{"compound": "CCCCO/Ru(10-11)", "method": "rev-vdW-DF2", "d(C_ads–Ru_surf), shortest [Å]": 2.06, "longest intra-adsorbate C-C bond length [Å]": 1.45, "adsorbate C–O bond length [Å]": 1.21}